Calculated properties

| Compound | Symmetry | Method | ΔE from this crystal to the lowest-energy alternative found by structure search [meV/atom] |
|---|---|---|---|
| orthorhombic SrTe₂O₇ | Imma | a search for other structures (r2SCAN, from learned potentials' guesses) | 18 |
| hexagonal Fe₇Al₂Si₄ | P6/mmm | a search for other structures (r2SCAN, from learned potentials' guesses) | -66 |
| tetragonal ZnAu₂SiS₄ | P4̄2c | a search for other structures (r2SCAN+rVV10, from learned potentials' guesses) | -88 |